Crystal; Space group; Functional; Remark; Formation energy referenced to the Pnnm phases of PtS₂ and PdS₂ [meV per atom]
Pd3PtS8; C2/m; PBEsol; doubtful: the cell and its end members may not have kept one structure; 9.559